First-principles data

Pd on Hf's site in monoclinic HfO2 [P21/c] (charge -3, spin 1/2, about C1 symmetry, nucleus: O with 3 Hf at 2.11 to 2.16 Å and 1 Pd at 2.26 Å, 2.26 Å from the atom with the most spin) was studied in hybrid DFT (HSE06), where its isotropic part of the ¹⁷O hyperfine tensor equals -54.4 MHz, its anisotropic ¹⁷O hyperfine coupling constant b (A∥ = a + 2b) equals -11.9 MHz, its ¹⁷O quadrupole coupling constant equals 1.34 MHz, its nuclear quadrupole coupling asymmetry η equals 0.77, its spin density integrated over the atom's Voronoi cell equals 0.069 electrons and its l = 0 projected spin population in the atom's PAW sphere equals 0.006 electrons.